Ta (Im-3m), Bi replacing Ta at the coherent twin interface with (112) twin plane, after sliding sideways from the ideal structure / DFT-r2SCAN / net atomic charge of Bi from Bader analysis, site nearest the fault plane -0.85 e / nearest-neighbour distance of Bi at the site closest to the fault plane 2.929 Å / Bader charge of Bi far from the fault -0.85 e / shortest interatomic distance to Bi at a site far from the fault 2.971 Å / relaxation volume far from the fault 5.9 Å^3
the 180° domain wall on (21-30) in wurtzite GaN, an IDB* with a kink every 2½ cells, whose step moves those kinks, at +1% biaxial strain across the polar axis / HSE06 on r²SCAN+rVV10 geometries (remark: not checked against measurements; small changes of the gap are unreliable) / computed energy band gap (of a single domain, on the supercell's k-mesh) 3.10 eV / computed energy band gap (with the walls, on the supercell's k-mesh) 3.08 eV / ΔE_VBM relative to a single domain 0.05 eV / Ec − Ec(single domain) 0.02 eV
Cu (Fm-3m), kink in the step along [011] on the (100) surface, unreconstructed, from the vicinal (11 -2 1) surface with kinks 7.6 Å apart and terraces 9.3 Å wide / RPBE on rescaled PBEsol geometries (remark: the same calculation in r2SCAN+rVV10 missed its lab check; not converged with the slab's thickness or the k-mesh) / E_kink 102 meV / average distance between independent, thermally generated kinks as estimated at 25 °C 6.8 nm / average distance between independent, thermally generated kinks as estimated at 200 °C 1.8 nm / average distance between independent, thermally generated kinks as estimated at 400 °C 0.98 nm
the gas-phase reaction Hf(N(CH3)2)3Cp + C6H5OH → Hf(OC6H5)(N(CH3)2)2Cp + HN(CH3)2, second reactant: a molecular model of a phenolic hydroxyl; surface modeled: an oxidised carbon mask, or a resist / ωB97M-V//ωB97X-D3(BJ) (remark: not checked against measurements) / enthalpy of reaction at 298 K -84.1 kJ mol⁻¹ / ΔG of reaction at 100 °C and 1 bar -80.7 kJ mol⁻¹ / ΔG of reaction at 200 °C and 1 bar -79.0 kJ mol⁻¹ / ΔG of reaction at 300 °C and 1 bar -77.0 kJ mol⁻¹ / ΔG of reaction at 400 °C and 1 bar -74.9 kJ mol⁻¹
N2 on bare TiO2 anatase (101), coverage 0.86 per nm², intact / ωB97M-V//r²SCAN+rVV10 / binding energy to the surface (negative if bound) -0.33 eV
clean Ag(111) single-crystal surface, ordered monolayer of the thiol C10H5F17S (R-SH → RS* + ½ H2, R = 1H,1H,2H,2H-perfluorodecyl) / optB88-vdW on rev-vdW-DF2 geometries (remark: not checked against measurements; without the metal adatoms that real thiolates bind; a small difference, which magnifies errors) / incremental reaction energy per added molecule (2.32 → 2.78 nm⁻², negative if exothermic) -2.0 eV / incremental reaction energy per added molecule (2.78 → 3.47 nm⁻², negative if exothermic) -2.1 eV
supported Al_4 cluster on a single layer of WSe2, lowest flat-lying form / r²SCAN+rVV10 / minimum Al–Al distance within the cluster 2.61 Å / nearest-neighbour distance to surface Se 2.64 Å / Q_Bader of the cluster 0.89 e / net spin magnetisation of the cluster by Hirshfeld partitioning 0.0 μB / metal–support adhesion energy of the whole cluster, with the free cluster held in its adsorbed shape (positive if bound) 1.74 eV
amorphous Si3N4 with 4.3 NH2 and 4.3 NH per nm², reaction N-H* + Mo(NtBu)2(NMe2)2 → N-Mo(NtBu)2(NMe2)* + HNMe2 (Mo(NtBu)2(NMe2)2 = bis(tert-butylimido)bis(dimethylamido)molybdenum) at a full inhibitor layer of acetylacetone (enol) (bound by Hacac + NH2* → C5H7O2* + NH3; 3.4 per nm²), less one molecule per cell,, 1.16 nm² cell / r²SCAN+rVV10 (remark: not checked against measurements; its edge-sharing tetrahedra may be unusually reactive; one patch of a glass that a learned potential made; the slab has a lower form) / adsorbed-product state energy with respect to the isolated reactants 1.81 eV / ΔE, separated reactants → separated products 1.42 eV
C1 W1 (P-6m2), vacancy-mediated migration of Co, on W's site, paired with a vacancy of W / optB86b-vdW on r²SCAN geometries / μ(Co) at the transition state 0.0 μB
SiCl3CH2CHCH2* ⟶ SiCl2CH2CHCH2* + Cl* at the Si-terminated (011) facet of IrSi (lattice constants b < a < c) / optB88-vdW//rev-vdW-DF2 (remark: not checked against measurements) / reaction energy for separately adsorbed reactants and products -1.48 eV
the gas-phase dissociative electron attachment e⁻ + GeCl3(NC4H8) → GeCl2(NC4H8) + Cl⁻, ligand: pyrrolidino / r²SCAN-D4//ωB97X-D3(BJ) (remark: not checked against measurements) / thermodynamic energy threshold E_thr at 0 K 0.09 eV
Si, Al–C defect pair (Al_Si–C_i), charge -1, Cs symmetry, local vibrational mode: the highest of 3 / HSE06 at r²SCAN's lattice / harmonic mode frequency ω (64-site supercell, Brillouin zone sampled at one point) 1117 1/cm
HfZrO4 (Pc), interstitial H next to interstitial O, polar orthorhombic phase, Hf and Zr in alternate (001) planes, charge 0, spin 1/2, about C1 symmetry, nucleus: Zr with 7 O at 2.10 to 2.24 Å, 3.6 Å from the atom with the most spin / PBEsol on HSE06 geometries (remark: this charge is never the stable one) / ⁹¹Zr quadrupole coupling constant CQ -15.8 MHz / integrated spin magnetization in the atom's Voronoi volume 0.006 electrons
reaction of the silicon oxynitride model cluster Si(NH2)(OH)2-OSiH3 with H3PO4 in water to break the Si–O bond, 3 further explicit waters, etchant at 1 mol/L, associative path / ωB97M-V/SMD//B3LYP-D4 (remark: this method missed its lab check; in ωB97M-V/SMD it lies below a neighboring minimum, so is no barrier from that side) / ΔG‡(TS2, H transfer) measured from the separated reactants at 25 °C 20.5 kJ mol⁻¹
F-for-O substitution in amorphous In-Ga oxide with 3 In to every 1 Ga, at an O site originally bonded to Ga at 1.97 Å, In at 2.12 Å, In at 2.19 Å, In at 2.32 Å, Fermi level at the conduction band minimum, against ½F2 and ½O2 / DFT-r2SCAN (remark: a learned potential made the glass; not checked against measurements; one site in one model; in a larger cell the conduction band may take its electrons) / formation energy at charge -1 0.92 eV
gaseous B2Cl4, name: diboron tetrachloride / ωB97X-D3(BJ) / Hirshfeld partial charge on each chlorine atom -0.04 e / Hirshfeld partial charge on each boron atom 0.08 e